Computed values

Within DFT (PBEsol), rhombohedral B<sub>6</sub>P [R-3m] is found to have a minimum optical phonon frequency ω<sub>min</sub> at the Γ point (imaginary modes negative) of 323.9 cm^-1, an average high-frequency dielectric constant of 7.613, a directionally averaged long-wavelength refractive index of 2.759 and an optical birefringence (extraordinary minus ordinary) of 0.002. In experiments on it, the refractive index is 2.8 (at 589 nm, in the basal plane, 300 K). monoclinic NiTi<sub>3</sub>Si<sub>4</sub> [Pm] was studied in DFT (PBEsol), where its DOS(E<sub>F</sub>) equals 0.484 states/eV per atom. Within DFT (PBEsol), monoclinic In<sub>8</sub>P<sub>3</sub>As<sub>2</sub>Sb<sub>3</sub> [Pm] ((100) in-plane biaxial strain of +3%, no out-of-plane cell relaxation) (remark: doubtful) is found to have an energy difference ΔE with respect to the unstrained lattice of 18.93 meV atom⁻¹. Within DFT (PBEsol), orthorhombic CdTi<sub>2</sub>Si [Pmmm] (remark: without LO-TO splitting) is found to have a top zone-centre optical mode of 314 cm^-1.